Simulation summary

Calculations on Ta3NbN4O4 (Cm) with WC (remark: doubtful: it includes the strain energy of another functional's geometry) yield a ΔE_mix vs. C2/m TaNO and C2/m NbNO of 3.457 meV per atom. With HSE06 hybrid DFT, we obtain for the (110) surface of SrAg3Ga2 (C2/m) (8.2 Å film) a theoretical energy band gap of 0.00 eV. Calculations on CoAl12 (Im-3) with MACE-MPA-0 (machine-learned potential) yield a formation enthalpy of -0.08 eV/atom. With HSE06 hybrid DFT, we obtain for Nb5BGe3 (P63/mcm, hexagonal) an electronic DOS in a window of about ±0.4 eV centered on the Fermi energy of 0.388 states/eV per atom. With MACE-MPA-0 (machine-learned potential), we obtain for CaLa2ZrO6 (R-3) a K0 of 85 GPa. Calculations on Ga8Mg (I4/mmm, tetragonal) with SevenNet-l3i5 (machine-learned potential) (remark: doubtful: it relaxed to a cell whose proportions differ from the given one's by over 8%) yield a formation enthalpy of -0.01 eV/atom. Calculations on W12AlNb2 (I4/m, tetragonal) with PBEsol+DMFT yield a theoretical energy band gap of 0.00 eV. With r2SCAN meta-GGA, we obtain for RhMnZrGe (F-43m, cubic) a mean atomic volume of 14.6 Å³/atom. Calculations on a vanadium dopant on a Pt site in Cu3Pt (Pm-3m, cubic) (substitution level 1/8) with HSE12s yield an electronic DOS in a window of about ±0.4 eV centered on the Fermi energy of 0.215 states/eV per atom, a near-EF spin polarization of -4.38 % and a largest local spin magnetic moment μ_spin of 2.512 μB. With HISS, we obtain for the (110) surface of Sc5ZrAu4 (P4/mmm) (9.4 Å film) an electron work function of 3.60 eV. With HSEsol+SOC, we obtain for the (100) surface of HfRhPtIn (I-4m2) (4.2 Å film) a theoretical energy band gap of 0.00 eV. With optPBE-vdW, we obtain for Rh2Ca2Sb(1 0 0) surface (C2/c, monoclinic) (14.4 Å thick film) an electron work function of 3.51 eV.